Simulation summary

## MoO(AsF6)F3 [P21/c]
r2SCAN+rVV10 results
mean electron effective mass: 40.00 electron masses

## monoclinic silver hexathiohypodiphosphate [P21/c, monoclinic]
DFT-r2SCAN results
hole mass (along b): 3.1 m_e
hole mass (along a): 4.0 m_e
hole mass (normal to the ab plane): 43 m_e

## Mn(SO4)Cl [C2/c]
r2SCAN+U shifted to the HSE06 gap results
calculated onset above band gap: 0.08 eV
onset of direct absorption at 10 per μm: 3.11 eV
direct absorption at 589 nm: 0.00 per μm
efficiency of an ideal solar cell 0.5 μm thick by direct absorption: 8.9 %

## TaNbVO6 [P-31c]
r2SCAN+U results
electrons per atom (filled shells, O 2p): 4.9
band centre from the valence band top (filled shells, O 2p): -4.87 eV

## tetragonal BiAgCa2 [P4/mmm, tetragonal]
r2SCAN+rVV10 results
interband ε2 (3 eV): 8.1
interband ε2 (5 eV): 5.5

## monoclinic AuGe2Se2 [C2/m, monoclinic]
r2SCAN+rVV10 results
permittivity at 633 nm (ε1): 12
permittivity at 633 nm (ε2): 16

## RaMnH9 [P63/mmc]
DFT-HSE06 results
calculated least direct gap: 4.70 eV
calculated band gap with spin-orbit coupling: 4.48 eV
calculated least direct gap with spin-orbit coupling: 4.70 eV

## orthorhombic Mg4YCa5 [Pmmm, orthorhombic]
DFT-r2SCAN results
shear modulus: 15.4 GPa
Young's modulus: 38.6 GPa
Poisson ratio: 0.26
density: 1.97 g/cm³
hydrostatic bulk modulus: 26.6 GPa
universal anisotropy index: 3.0

## rhombohedral ScGdBa3S6 [R-3c, rhombohedral]
r2SCAN+rVV10 results
field gradient Vzz (Ba): 5.55 ×10²¹ V/m²
field gradient's asymmetry (Ba): 0.06
quadrupole coupling size (Ba): 31.7 MHz
highest NQR line (Ba): 15.9 MHz
field gradient Vzz (Gd): -19.1 ×10²¹ V/m²
field gradient's asymmetry (Gd): 0.00

## tetragonal Pt4La2Si3Sb [P-4m2, tetragonal]
DFT-r2SCAN results
electrons per atom (filled shells, La 5d): 2.2
band centre from the Fermi level (filled shells, La 5d): -2.97 eV
electrons per atom (filled shells, La 4f): 0.2
band centre from the Fermi level (filled shells, La 4f): -2.33 eV
electrons per atom (filled shells, Pt 5d): 8.9
band centre from the Fermi level (filled shells, Pt 5d): -4.13 eV

## rhombohedral PbRb6Br8 [R-3, rhombohedral]
r2SCAN + spin-orbit coupling results
valence spin splitting: 0.00 meV
valence spin splitting coefficient α: 0.00 eV Å
conduction spin splitting: 0.00 meV
conduction spin splitting coefficient α: 0.00 eV Å

## MgZr2Ir2 [P4/mbm]
DFT-r2SCAN results
states at the Fermi level per eV per atom of its element (Zr 4d): 0.92
states at the Fermi level per eV per atom of its element (Ir 5d): 0.35

## triclinic Nb2Ti2EuNa3O12 [P1, triclinic]
DFT-r2SCAN results
electrons per atom (filled shells, Nb 4d): 2.5
band centre from the valence band top (filled shells, Nb 4d): -3.69 eV
electrons per atom (filled shells, O 2p): 4.9
band centre from the valence band top (filled shells, O 2p): -2.19 eV

## Zr4ZnIn [C2/m]
DFT-r2SCAN results
mean Bader charge (Zr): 0.57 e
mean Bader charge (Zn): -1.07 e
mean Bader charge (In): -1.19 e

## CsNaHgS2 [Cmme]
r2SCAN+rVV10 results
formation energy: -1.0 eV per atom

## Rh3Al [I4/mmm]
DFT-r2SCAN results
elastic constant (C11): 326 GPa
elastic constant (C12): 206 GPa
elastic constant (C13): 189 GPa
elastic constant (C33): 349 GPa
elastic constant (C44): 146 GPa
elastic constant (C66): 132 GPa